r²SCAN gives tetragonal Ra3In2O6 (space group #139) a mean electron effective mass of 0.31 electron masses.

r²SCAN+rVV10 predicts that monoclinic C13H17BrO3 (space group #4) (remark: elastically unstable) has a density of 1.59 g/cm³.

r²SCAN predicts that monoclinic Ba4Pt2Ga3 (space group #12) has an elastic constant (C44) of 15.5 GPa, an elastic constant (C55) of 17.9 GPa, an elastic constant (C66) of 18.0 GPa, an elastic constant (C15) of -0.3 GPa, an elastic constant (C25) of -4.8 GPa and an elastic constant (C35) of 7.4 GPa.

r²SCAN gives cubic Mg3SnN (space group #221) an interband ε2 (0.5 eV) of 35, an interband ε2 (0.75 eV) of 27, an interband ε2 (1 eV) of 22, an interband ε2 (1.25 eV) of 15, an interband ε2 (1.5 eV) of 4.6 and an interband ε2 (2 eV) of 3.6.

r²SCAN+rVV10 predicts that orthorhombic La2GaP (space group #63) has a resistivity times mean free path along worst axis of 384 ×10⁻¹⁶ Ω m².

r²SCAN predicts that cubic HfNiRhGa (space group #216) has a unscreened plasma energy of free electrons of 2.50 eV, a least unscreened plasma energy over polarisations of 2.35 eV, a lowest plasmon of 14.81 eV, a sunlight absorbed by an opaque piece of 49 %, a daylight through a 10 nm film of 35 % and a mean interband ε2 from 800 to 2500 nm of 37.

r²SCAN predicts that trigonal Ni3AlSi2 (space group #164) has a formation energy of -0.46 eV per atom.

r²SCAN predicts that orthorhombic Zr2Zn3Sn (space group #69) has a reflectance (450 nm) of 43 %, a reflectance (550 nm) of 46 %, a reflectance (633 nm) of 50 % and a reflectance (650 nm) of 50 %.